At the DFT (r2SCAN) level, LuYO3 (Pm-3m) shows a mean atomic volume of 15 Å^3/atom.
At the Tersoff (force field) level, Ge7Si (Cmm2) (under biaxial strain of +1% in the (001) plane) shows a mean atomic volume of 23 Å^3/atom.